First-principles data

r2SCAN meta-GGA predicts that moganite (SiO₂) ((010) in-plane biaxial strain of +1.6%) has a first-shell O bond distance (max.) of 1.623 Å and an out-of-plane strain normal to (010) of 0.107 %.
r2SCAN meta-GGA gives CaGe4O9 (C2) (-0.5% biaxial strain in the (010) plane) a first-shell O bond distance (max.) of 1.916 Å and an out-of-plane strain normal to (010) of 0.486 %.
r2SCAN meta-GGA gives orthorhombic CuGaO₂ (Pna2₁, no. 33) (-0.8% axial strain in the [001] direction) a first-shell O bond distance (max.) of 2.221 Å and an average lateral strain of 0.362 %.
r2SCAN+D3(BJ) gives monoclinic C₆HF₅O (Cc, no. 9) (-2% axial strain in the [100] direction) a first-shell O bond distance (max.) of 0.975 Å and an average lateral strain of 0.842 %.
HSE06+D3 gives C10H6Br2N2O4 (P-1) (at 2 GPa) a first-shell O bond distance (max.) of 1.224 Å and a volume change of -12.53 %.
r2SCAN+rVV10 gives beta-PbO (Pbcm, no. 57) ((100) in-plane biaxial strain of +3.6%) a first-shell O bond distance (max.) of 2.539 Å and an out-of-plane strain normal to (100) of -1.949 %.
HSE06+D3 predicts that orthorhombic NOCl (Pnma, no. 62) (pressure: 2 GPa) has a first-shell O bond distance (max.) of 1.113 Å and a volume change of -12.73 %.
HSE06 hybrid DFT predicts that CaCoS2O8 (C2/m) (-1% uniaxial strain along [100]) has a first-shell O bond distance (max.) of 1.480 Å and an average lateral strain of 0.181 %.
r2SCAN meta-GGA gives triclinic ordered Hf₀.₂₅Zr₀.₇₅O₂ (P1, no. 1) ((001) in-plane biaxial strain of +1.5%) a first-shell O bond distance (max.) of 2.295 Å and an out-of-plane strain normal to (001) of -1.000 %.
r2SCAN meta-GGA gives LaLuO3 (Pnma) a first-shell O bond distance (max.) of 2.528 Å.
HSE06 hybrid DFT predicts that monoclinic Ba₂MnP₂O₈ (C2/m, no. 12) ((001) in-plane biaxial strain of +1.6%) has a first-shell O bond distance (max.) of 1.558 Å and an out-of-plane strain normal to (001) of -1.140 %.
r2SCAN+D3(BJ) gives orthorhombic RuOCl₂ (Immm, no. 71) (pressure: 4 GPa) a first-shell O bond distance (max.) of 1.813 Å and a volume change of -8.894 %.
HSE06 hybrid DFT predicts that orthorhombic BiNbO₄ (Cmc2₁, no. 36) ((001) in-plane biaxial strain of +1.5%) has a first-shell O bond distance (max.) of 2.339 Å and an out-of-plane strain normal to (001) of -1.074 %.
r2SCAN meta-GGA gives monoclinic ZnTa₂O₆ (C2, no. 5) ((001) in-plane biaxial strain of +2.4%) a first-shell O bond distance (max.) of 2.167 Å and an out-of-plane strain normal to (001) of -2.120 %.
HSE06+D3 gives triclinic C₁₈H₁₀Cl₂O₂S₂ (P1̄, no. 2) (pressure: 4 GPa) a first-shell O bond distance (max.) of 1.224 Å and a volume change of -17.36 %.
r2SCAN meta-GGA predicts that monoclinic Bi₂InO₄F (C2/m, no. 12) ((001) in-plane biaxial strain of +1.6%) has a first-shell O bond distance (max.) of 2.480 Å and an out-of-plane strain normal to (001) of -1.112 %.